## hexagonal intermetallic ThGa2 (#191), substitutional yttrium impurity at the thorium site (YTh), sublattice concentration 1/8
PBEsol results
substitution energy: -0.13 eV